Compound & Space group & Case & Method & Remark & Result \\
\hline
C & Fd-3m & Sb on C's site, neutral, 1 unpaired electron & r2SCAN meta-GGA & rough, as its electronic state depends on the k-points & distance of the antimony atom from its nominal lattice position 0.07 Å \\
loss of Br⁻ from YBr2 on gas-phase electron attachment to leave neutral YBr & - & - & r²SCAN-D4//ωB97X-D3(BJ) & not checked against measurements & thermodynamic threshold (T = 0 K) 1.46 eV \\
clean MgO(100) slab & - & surface Mg atom (bonded to 5 O, and to O of the adsorbate; level with the adsorbate-free surface's top heavy atom) beside intact adsorbed H2O, surface coverage 0.71 nm⁻² & PBEsol ΔSCF on r²SCAN+rVV10 geometries & - & Mg 2p3/2 binding energy shift relative to the substrate peak 0.59 eV \\
InGaZnO4 & P2/m & W on In's site, with its cations ordered, in its lowest form at each charge & DD-r²SCAN & not checked against measurements & relaxation volume (charge state +1, electron reservoir at the VBM) -0.5 Å³; trace of the relaxation volume tensor for q = +1, EF at the CBM 3.2 Å³ \\
hydrogen-assisted abstraction MoO2Br2* + H* → MoO2Br* + HBr* on Mo(110) precovered with 10.7 H per nm² & - & surface cell area 1.12 nm² & optB88-vdW//rev-vdW-DF2 & the same calculation in rev-vdW-DF2 missed its lab check on clean surfaces' barriers; only an estimate, as no saddle converged; the clean surface's value is doubtful & ΔETS relative to the clean surface (gas-phase reference for both) 1.70 eV \\
monoclinic HfO2 & - & Ni in an interstitial position, charge 0, atom: Hf with 7 O at 2.05 to 2.32 Å and 1 Ni at 2.59 Å, 2.6 Å from the defect & r²SCAN ΔSCF & such values missed their lab check, which had only other elements; the frozen core may make Hf's shifts 10 to 20% too large & Hf 4f core-level shift relative to the perfect crystal -0.49 eV; initial-state term of ΔEB(Hf 4f) (defective minus perfect crystal) -0.21 eV; core-hole screening component of the hafnium 4f XPS chemical shift vs. the defect-free crystal -0.28 eV \\
am-Al2O3 with a surface F concentration of 7.2 at./nm² & - & surface F atom (bonded to 2 Al; 1.3 Å below the surface's top heavy atom; one of 2 alike) & r²SCAN+rVV10 & one small patch, and a learned potential made the glass; the surface is metastable, as it has a lower form & minimum bond distance r_min(F–Al) 1.78 Å; max. F-Al bond distance 1.84 Å \\
N(Si)2(Ga) dangling-bond defect near the interfaces of Si3N4 with the polar faces of Al0.25Ga0.75N & - & 1.4 Å into the amorphous Si3N4 from interface 1, the metal face, (0001), of Al0.25Ga0.75N against Si3N4, total charge +1, reaction: N-H + H on an anion → bare N + H2 & HSE06 + transition-state theory with a kT/h prefactor & one path at one site in one model; a lower spin state wasn't relaxed; not checked against measurements & decadic logarithm of the forward rate constant in 1/s, corrected for zero-point energy, at 125 °C -49.7; decadic logarithm of the forward rate constant in 1/s, corrected for zero-point energy, at 400 °C -23.9; log10 kr (s⁻¹, ZPE-corrected, T = 125 °C) 10.5; log10 kr (s⁻¹, ZPE-corrected, T = 400 °C) 11.7 \\
4H-SiC & P63mc & interstitial Zn, 4H polytype, charge +2, no free-carrier scattering, 1e20 defects/cm³, averaged over directions & PBEsol (partly with r²SCAN force constants) + T-matrix and Boltzmann transport & the same calculation in r2SCAN missed its lab check on dopants that give free carriers; the defect's scattering is probably a little low & lattice thermal conductivity κL at 300 K with the defect modeled as a massless force-constant perturbation 271 W/mK \\
clean silicon (001) surface with a 2×1 reconstruction & - & reaction SiH4(g) → SiH3* + H* (dissociative adsorption; SiH3 goes to the Si atom and H to the Ga atom) at the two atoms of one dimer (bare Si and bare Ga), 2.36 nm² surface cell & r²SCAN+rVV10 & - & bond distance of the new Si-Si bond in the product state 2.33 Å; new H-Ga bond length in the product 1.55 Å \\
amorphous oxide with a metal composition of In:Ga:Zn = 1:3:2 & - & O atom (bonded to 1 Ga and 2 Zn; 3.56 Å from the defect) at an O vacancy holding one H (charge -1; as H on metal; the missing O was bonded to 1 In and 2 Ga; nearest metals Ga at 1.5 Å, Ga at 1.7 Å, In at 2.7 Å, Zn at 3.1 Å and In at 3.5 Å) & r2SCAN meta-GGA & such values missed their lab check; a learned potential made the glass; metals trap two of the electrons, and in HSE06 such forms are almost never as stable as charge +1 & ¹⁷O NMR quadrupolar coupling parameter C_Q 4.49 MHz; quadrupole asymmetry parameter η 0.38 \\
GaMe3 adsorbed on Si(100)-(2×1), with one OH and one H on each dimer, and every OH on the same side of the row & - & undissociated, 0.85 molecules/nm² & CCSD(T)-corrected RPA+rSE//r²SCAN+rVV10 & not checked against measurements & E_ads (negative for stable adsorption) -0.87 eV \\
gaseous RhCl2(OH) & - & name: dichloro(hydroxo)rhodium & CCSD(T)//ωB97X-D3(BJ) & not checked against measurements & negative-ion vertical detachment energy 3.87 eV \\
reaction between surface-bound Ta(NH)I and one hydrogen adatom to give Ta(NH) and HI, both adsorbed, on the N-terminated (10-11) face of epsilon-phase TaN & - & - & optB88-vdW//rev-vdW-DF2 & this method puts whole depositions too far uphill & energy of reaction with all species adsorbed separately 2.58 eV \\
β-Si3N4(0001) covered with NH2 (6.0 nm⁻²) and NH (6.0 nm⁻²) & - & band of the skeletal bend at C bonded to Mo and O (mixed with the skeletal bend at Mo bonded to five C and N; the higher in wavenumber of 2 such; 2 modes per cell) at the reacting site after the step Mo(CO)6 → Mo(CO)5* + CO, cell area 1.5 nm² & r²SCAN+rVV10 & not checked against measurements; the product may have lower forms & surface-normal component of the infrared intensity per cell 0.0 km/mol \\
amorphous MoO3 with 4.1 OH/nm² (model of the native oxide on Mo) & - & reaction [C4H9S]* + HfCl4 → Cl* + [C4H9S]HfCl3 at a full inhibitor layer of butanethiol (bound by BuSH + OH* → C4H9S* + H2O; 4.1 per nm²), 1.46 nm² supercell & optB88-vdW//r²SCAN+rVV10 & not checked against measurements; from a constrained structure, not a true saddle; one patch of a glass that a learned potential made; the products lie above the transition state & transition-state level, with the zero of energy at the separated reactants 0.47 eV \\